DFT results

Calculations on trigonal Ba2NiPtSe6 (space group P-3m1, trigonal) with hybrid DFT (HSE06) (remark: doubtful: it includes the strain energy of another functional's geometry) yield a heat of formation of -1.02 eV atom⁻¹.